r²SCAN+rVV10 run on BaTlAsS₄ (P2₁/m) finished: DOS effective mass m_d* of the conduction band = 0.60 mₑ, CB effective density of states at 300 K = 1.2e+19 cm⁻³, CB1–CB2 separation = 0.74 eV, hole effective mass m_p* = 0.98 mₑ, effective hole mass for density of states calculations = 3.6 mₑ, N_v at 300 K = 1.7e+20 cm⁻³
r²SCAN+rVV10 run on ScBe₂KCl₈ (R-3) finished: DOS effective mass m_d* of the conduction band = 15 mₑ, CB effective density of states at 300 K = 1.4e+21 cm⁻³, CB1–CB2 separation = 0.00 eV, hole effective mass m_p* = 5.1 mₑ, effective hole mass for density of states calculations = 9.4 mₑ, N_v at 300 K = 7.2e+20 cm⁻³
r²SCAN+U run on U₃Ba₄O₁₀ (C2) finished: DOS effective mass m_d* of the conduction band = 1.7 mₑ, CB effective density of states at 300 K = 5.6e+19 cm⁻³, CB1–CB2 separation within the CBM spin channel = 0.04 eV, energy offset to the CBM of the other spin channel = 0.16 eV, hole effective mass m_p* = 2.4 mₑ, effective hole mass for density of states calculations = 1.6 mₑ
r2SCAN run on thortveitite-type calcium pyroarsenate finished: DOS effective mass m_d* of the conduction band = 0.53 mₑ, CB effective density of states at 300 K = 9.7e+18 cm⁻³, CB1–CB2 separation = 2.65 eV, hole effective mass m_p* = 3.4 mₑ, effective hole mass for density of states calculations = 5.3 mₑ, N_v at 300 K = 3.1e+20 cm⁻³